Q: What does r2SCAN+rVV10 give for GeSb2Se2Te2 (R-3m) ((0001) biaxial strain, ε = -1.5%)?
A: The DOS within ~0.2 eV of EF is 0.135 states/eV per atom.

Task: estimate the MS2 result for NbVNi6 (C2/m).
Answer: DOS within ~0.2 eV of EF 0.527 states/eV per atom

Task: estimate the LDA result for ZrPtSi2 (Pmn21) (+1.5% biaxial strain in the (001) plane).
Answer: DOS within ~0.2 eV of EF 0.264 states/eV per atom, strain energy per atom 6.468 meV/atom and average in-plane stress (tensile positive) 4.471 GPa

Task: estimate the WC result for a sheet of AlGaCdS4.
Answer: DOS within ~0.2 eV of EF 0.250 states/eV per atom

Q: What does PBEsol give for full-Heusler MnCo2Si?
A: The DOS within ~0.2 eV of EF is 0.313 states/eV per atom, the avg. Fermi velocity vF is 4.995 10⁵ m/s, the spin polarization P close to the Fermi level is 98.18 % and the maximum atom-resolved spin moment is 2.853 μ_B.
In the lab, MnCo2Si (Fm-3m) shows an ordered moment of 3.57 μB (Heusler, for Mn).

Task: estimate the r2SCAN+rVV10 result for TiMo2CN2 (P-3m1) (on the lattice of TiNb2CN2).
Answer: DOS within ~0.2 eV of EF 0.516 states/eV per atom

Q: What does PBE+D3 give for ordered Ge0.625Sn0.375 (P3m1)?
A: The DOS within ~0.2 eV of EF is 0.064 states/eV per atom.

Q: What does LDA give for Ge2SbGaTe5 (P3m1)?
A: The DOS within ~0.2 eV of EF is 0.290 states/eV per atom.

Task: estimate the PBEsol result for L12 scandium trialuminide (Pm-3m) (at the lattice parameters of ScGa3).
Answer: DOS within ~0.2 eV of EF 0.305 states/eV per atom

Q: What does GFN1-xTB (tight binding) give for a 2D sheet of NbWMo2S5Se3 (in-plane strain: +2%, biaxial)?
A: The DOS within ~0.2 eV of EF is 0.575 states/eV per atom, the strain energy per atom is 6.986 meV/atom and the mean normal membrane stress (tension positive) is 1.803 N/m.

Task: estimate the PBEsol result for ordered Zr0.5Ti0.5MoSi2 (Pmm2) (uniaxial strain ∥ [001]: -1%).
Answer: DOS within ~0.2 eV of EF 0.590 states/eV per atom

Q: What does PBEsol give for Li3In (Pm-3m)?
A: The DOS within ~0.2 eV of EF is 0.443 states/eV per atom and the avg. Fermi velocity vF is 8.061 10⁵ m/s.

Q: What does optB88-vdW give for TiMo3N2 (Imm2)?
A: The DOS within ~0.2 eV of EF is 0.378 states/eV per atom.

Task: estimate the r²SCAN result for rock-salt chromium(III) nitride (remark: not the ground state; doubtful: the average over energy may be far from the value at the Fermi level itself, and can even change the other way).
Answer: DOS within ~0.2 eV of EF 0.369 states/eV per atom

Task: estimate the PBEsol result for CrCoAs (P4/nmm).
Answer: DOS within ~0.2 eV of EF 0.963 states/eV per atom, spin polarization P close to the Fermi level 58.91 % and maximum atom-resolved spin moment 1.850 μ_B

Task: estimate the LDA result for A15 V3Ge (Pm-3n) ((001) biaxial strain, ε = -3%).
Answer: DOS within ~0.2 eV of EF 1.072 states/eV per atom and average in-plane stress (tensile positive) -10.57 GPa

Task: estimate the GFN1-xTB (tight binding) result for a 2D sheet of niobium(IV) selenide (in-plane strain: +0.5%, biaxial).
Answer: DOS within ~0.2 eV of EF 1.595 states/eV per atom, strain energy per atom 0.368 meV/atom and mean normal membrane stress (tension positive) 0.283 N/m

Q: What does PBEsol+SOC give for a sheet of ReSSe?
A: The DOS within ~0.2 eV of EF is 0.597 states/eV per atom.

Task: estimate the WC result for CoRu (P4/nmm).
Answer: DOS within ~0.2 eV of EF 1.317 states/eV per atom, avg. Fermi velocity vF 3.756 10⁵ m/s, spin polarization P close to the Fermi level -12.00 % and maximum atom-resolved spin moment 1.235 μ_B

Q: What does RPBE give for LiZn (Pm-3m)?
A: The DOS within ~0.2 eV of EF is 0.321 states/eV per atom, the avg. Fermi velocity vF is 10.94 10⁵ m/s and the polycrystalline shear modulus in the Voigt-Reuss-Hill approximation is 24.97 GPa.

Task: estimate the PBEsol result for AuCd (Pm-3m) (at the lattice parameters of AuZn).
Answer: DOS within ~0.2 eV of EF 0.224 states/eV per atom, avg. Fermi velocity vF 15.51 10⁵ m/s, elastic stiffness c11 294.8 GPa, elastic stiffness c12 301.8 GPa and elastic stiffness c44 131.6 GPa
In experiments on unstrained AuCd (bcc, Pm-3m), the C11 is 90.3 GPa (single crystal, ordered). In experiments on unstrained AuCd (bcc, ordered, Pm-3m), the C12 is 82.9 GPa (single crystal) and the C44 is 43.9 GPa (single crystal).

Task: estimate the RPBE result for B2 NiAl (Pm-3m).
Answer: DOS within ~0.2 eV of EF 0.430 states/eV per atom

Q: What does rVV10 give for Sr2TiNbO6 (P4/mmm) (uniaxial strain ∥ [001]: +2.4%)?
A: The DOS within ~0.2 eV of EF is 0.201 states/eV per atom.

Task: estimate the PBEsol result for Ti2PbC (P63/mmc) ((0001) biaxial strain, ε = +1.5%).
Answer: DOS within ~0.2 eV of EF 0.558 states/eV per atom, strain energy per atom 5.956 meV/atom and average in-plane stress (tensile positive) 4.686 GPa

Q: What does PBE+D3 give for PbHgSSe (Pmm2) (P = 4.5 GPa)?
A: The DOS within ~0.2 eV of EF is 0.210 states/eV per atom and the avg. Fermi velocity vF is 7.522 10⁵ m/s.

Task: estimate the AM05 result for CaTl2Sn (P4/mmm).
Answer: DOS within ~0.2 eV of EF 0.516 states/eV per atom

Task: estimate the PBE result for SnPtCo2O4 (C2/m).
Answer: DOS within ~0.2 eV of EF 0.251 states/eV per atom

Q: What does LDA give for VSnS4 (P2/m) (uniaxial strain ∥ [001]: +1.6%)?
A: The DOS within ~0.2 eV of EF is 0.534 states/eV per atom, the spin polarization P close to the Fermi level is 23.02 %, the maximum atom-resolved spin moment is 0.448 μ_B, the strain energy per atom is 2.113 meV/atom and the σ (uniaxial, tension positive) is 2.142 GPa.

Q: What does LDA+SOC give for Pt2NiSi6 (Immm)?
A: The DOS within ~0.2 eV of EF is 0.270 states/eV per atom.

Q: What does r²SCAN give for YNbInC (P63mc)?
A: The DOS within ~0.2 eV of EF is 0.342 states/eV per atom.

Q: What does PBEsol give for TaWCSi (C2/m) (+2.4% biaxial strain in the (001) plane, other dimensions held)?
A: The DOS within ~0.2 eV of EF is 0.419 states/eV per atom, the strain energy per atom is 26.76 meV/atom and the average in-plane stress (tensile positive) is 13.17 GPa.

Q: What does PBE give for WPdGe (P-62m)?
A: The DOS within ~0.2 eV of EF is 0.700 states/eV per atom.